Computed values

Within MACE-MPA-0 (machine-learned potential), RbKAuBr4 (space group Pmmm) is found to have a formation energy per atom of -1.24 eV atom⁻¹.

Within r2SCAN, Fe3O4 (space group Cmcm) (at 5 GPa) (remark: not the ground state) is found to have a D(E) averaged from about 0.4 eV below to about 0.4 eV above E$_F$ of 0.323 states/eV per atom, a near-E$_F$ spin polarization of -91.50 % and a maximum site-projected spin moment of 4.041 Bohr magnetons. Measurements on Fe3O4 (Fd-3m) at ambient pressure find an ordered moment of 3.82 μB (for Fe, A site, polarized neutron diffraction).

the Ca-Pd-Ga-Sn compound Ca$_2$Pd$_2$GaSn$_3$ (space group Cm) (under 0.5 GPa) was studied in vdW-DF-cx, where its D(E) averaged from about 0.2 eV below to about 0.2 eV above E$_F$ equals 0.369 states/eV per atom.

Within r2SCAN+D3(BJ)-ATM, Sb4Te2S (space group R-3m) is found to have a formation energy per atom of -0.14 eV atom⁻¹.

Within BEEF-vdW, the magnesium zirconium nitride MgZrN$_2$ (space group I4$_1$/amd) is found to have an elastic constant C$_{13}$ of 111.0 GPa, an elastic constant C$_{33}$ of 250.1 GPa, an elastic constant C$_{44}$ of 147.6 GPa, a Poisson's ratio (Voigt–Reuss–Hill average) of 0.212, a longitudinal wave velocity of the polycrystalline aggregate of 8.361 km/s and a shear sound speed (polycrystalline) of 5.054 km/s.

Mn$_4$FeRu$_3$Ni$_4$Al$_4$ (space group P-43m) was studied in r2SCAN, where its volume per atom equals 12.4 Å^3/atom.

the Co-Pd-Ni-Cu compound CoPd$_4$Ni$_2$Cu (space group P4mm) was studied in PBEsol (remark: without LO-TO splitting), where its ω$_{max}$(Γ) equals 253 cm^-1.

CH$_7$P$_7$O$_4$ (space group Pc) (+1% equibiaxial strain in (100)) was studied in HSE06+D3, where its calculated lowest direct band-gap energy E$_{dir}$ equals 2.219 eV, its harmonic mean of the directional hole effective masses equals 1.462 m₀, its energy relative to the unstrained structure equals -0.061 meV atom⁻¹ and its average in-plane stress (tensile positive) equals 0.196 GPa.

Cu5Pb (space group C2/m) was studied in r2SCAN, where its mean Pb-site bond distance (CN = 12) equals 2.827 Å.

Within r2SCAN, the calcium lanthanum oxide CaLa$_2$O$_4$ (space group Fd-3m) is found to have a volume per atom of 18.6 Å^3/atom.

Within HSE12, Co3AuAl4 (space group P3m1) is found to have a net magnetic moment μ of 0.69 Bohr magnetons per atom.

the Fe-In compound Fe$_3$In (space group P6$_3$/mmc) (magnetic moments in a 120° arrangement) was studied in LDA, where its calculated band gap E$_g$ equals 0.00 eV.

Within HSE06, the Zr-Nb-Ru-Co compound ZrNbRu$_2$Co$_2$ (space group Imm2) (remark: doubtful: it includes the strain energy of another functional's geometry) is found to have a formation energy per atom of 0.07 eV atom⁻¹.

the Pt-Ga-Pb compound Pt$_{10}$GaPb (space group Pmmm) was studied in PBEsol (remark: without LO-TO splitting), where its ω$_{max}$(Γ) equals 198 cm^-1.

Within GLLB-SC, fluorite calcium fluoride (-3% equibiaxial strain in (110)) is found to have a calculated lowest direct band-gap energy E$_{dir}$ of 13.16 eV. When unstrained CaF2 (fluorite, Fm-3m) is measured, the smallest direct gap is 11.7 eV (single crystal, Γ15-Γ1 interband transition, above exciton peak, reflection spectra).

HfPt2Al (space group Fm-3m) was studied in PET-OMAD-S (machine-learned potential), where its formation energy per atom equals -1.00 eV atom⁻¹.

Within PBEsol, MnAs$_2$O$_6$ (space group P-31m) (parallel spin configuration) is found to have a maximum site-projected spin moment of 4.492 Bohr magnetons.

Within MACE-MPA-0 (machine-learned potential), Cu2 S1 Sn1 Te3 Zn1 (space group Cm, No. 8) is found to have a volume per atom of 27.1 Å^3/atom.

BaLaAl2O6 (space group P4/mmm) was studied in MS-B86bl, where its D(E) averaged from about 0.2 eV below to about 0.2 eV above E$_F$ equals 0.728 states/eV per atom.

Within mBEEF, SrSnS2 (space group R-3m) is found to have an electron effective mass m* of 0.33 m₀.

La6GdSe8 (space group #225) ((001)-plane biaxial strain: -1.2%) was studied in PET-OMat-S (machine-learned potential), where its energy relative to the unstrained structure equals 4.195 meV atom⁻¹ and its average in-plane stress (tensile positive) equals -1.936 GPa.

Within HISS, Co3Ni3Sn2 (space group Pm) is found to have a calculated band gap E$_g$ of 0.00 eV.

Within r2SCANh, Sr$_2$Pb$_4$O$_4$BrCl$_3$ (space group P1) (-3% equibiaxial strain in (001)) is found to have a calculated lowest direct band-gap energy E$_{dir}$ of 3.254 eV.

Ga$_3$Al$_2$As$_2$Sb$_3$ (space group I-4m2) was studied in TASK, where its harmonic mean of the directional hole effective masses equals 0.161 m₀.